Calculated properties

| compound | case | functional | remark | energy of the dissociated state (two OH groups) relative to the molecular state [eV] |
|---|---|---|---|---|
| one excess H2O in molecular or dissociated (2 OH) form in a-InGaZnO4 with its density lowered to 5.53 g/cm³ | at a site beside a void where it rests at charge 0 as two hydroxyls, with O bonded to Ga at 1.94 Å, In at 2.27 Å, and O bonded to Zn at 1.94 Å, In at 2.09 Å | HSE06 (relaxed in HSE06) | a learned potential made the glass; not checked against measurements, and a related check on crystals missed; one site in one model | -0.52 |
| one added water molecule (whole or as two hydroxyls) in amorphous In-Zn oxide (In:Zn = 1:2) | mean over sites beside voids | HISS | a learned potential made the glass; not checked against measurements, and a related check on crystals missed | -0.76 |